Calculated properties

gaseous NiCl2(tmeda), name: dichloro(tetramethylethylenediamine)nickel by G0W0@ωB97X-D3(BJ)//ωB97X-D3(BJ) (remark: not checked against measurements) => ionisation energy of occupied level 25, counted from the highest, degenerate levels grouped 13.9 eV, ionisation energy of occupied level 26, counted from the highest, degenerate levels grouped 14.2 eV, ionisation energy of occupied level 27, counted from the highest, degenerate levels grouped 14.3 eV, ionisation energy of occupied level 28, counted from the highest, degenerate levels grouped 14.7 eV, ionisation energy of occupied level 29, counted from the highest, degenerate levels grouped 14.9 eV, ionisation energy of occupied level 30, counted from the highest, degenerate levels grouped 15.0 eV
gaseous MoCl4(OEt), name: tetrachloro(ethoxo)molybdenum by G0W0@ωB97X-D3(BJ)//ωB97X-D3(BJ) (remark: not checked against measurements) => ionisation energy of occupied level 25, counted from the highest, degenerate levels grouped 24.4 eV, ionisation energy of occupied level 26, counted from the highest, degenerate levels grouped 25.0 eV, ionisation energy of occupied level 27, counted from the highest, degenerate levels grouped 25.0 eV, ionisation energy of occupied level 28, counted from the highest, degenerate levels grouped 32.1 eV
gaseous Mo(cod)(CO)3, name: tricarbonyl(1,5-cyclooctadiene)molybdenum by G0W0@ωB97X-D3(BJ)//ωB97X-D3(BJ) (remark: not checked against measurements) => ionisation energy of occupied level 25, counted from the highest, degenerate levels grouped 22.6 eV, ionisation energy of occupied level 26, counted from the highest, degenerate levels grouped 24.8 eV, ionisation energy of occupied level 27, counted from the highest, degenerate levels grouped 26.4 eV, ionisation energy of occupied level 28, counted from the highest, degenerate levels grouped 33.3 eV
gaseous CoCl2(OH), name: dichloro(hydroxo)cobalt by G0W0@ωB97X-D3(BJ)//ωB97X-D3(BJ) (remark: not checked against measurements) => ionisation energy of occupied level 25, counted from the highest, degenerate levels grouped 31.7 eV
gaseous InMe(hfac), name: (hexafluoroacetylacetonato)(methyl)indium by G0W0@ωB97X-D3(BJ)//ωB97X-D3(BJ) (remark: not checked against measurements) => ionisation energy of occupied level 25, counted from the highest, degenerate levels grouped 22.1 eV, ionisation energy of occupied level 26, counted from the highest, degenerate levels grouped 23.9 eV, ionisation energy of occupied level 27, counted from the highest, degenerate levels grouped 24.6 eV, ionisation energy of occupied level 28, counted from the highest, degenerate levels grouped 24.6 eV, ionisation energy of occupied level 29, counted from the highest, degenerate levels grouped 25.0 eV, ionisation energy of occupied level 30, counted from the highest, degenerate levels grouped 25.7 eV
gaseous RhCp(cod), name: (1,5-cyclooctadiene)(cyclopentadienyl)rhodium by G0W0@ωB97X-D3(BJ)//ωB97X-D3(BJ) (remark: not checked against measurements) => ionisation energy of occupied level 25, counted from the highest, degenerate levels grouped 21.8 eV, ionisation energy of occupied level 26, counted from the highest, degenerate levels grouped 22.3 eV, ionisation energy of occupied level 27, counted from the highest, degenerate levels grouped 24.0 eV, ionisation energy of occupied level 28, counted from the highest, degenerate levels grouped 25.6 eV, ionisation energy of occupied level 29, counted from the highest, degenerate levels grouped 26.8 eV
gaseous WCl5(NHtBu), name: (tert-butylamido)pentachlorotungsten by G0W0@ωB97X-D3(BJ)//ωB97X-D3(BJ) (remark: not checked against measurements) => ionisation energy of occupied level 25, counted from the highest, degenerate levels grouped 24.6 eV, ionisation energy of occupied level 26, counted from the highest, degenerate levels grouped 25.0 eV, ionisation energy of occupied level 27, counted from the highest, degenerate levels grouped 25.5 eV, ionisation energy of occupied level 28, counted from the highest, degenerate levels grouped 28.4 eV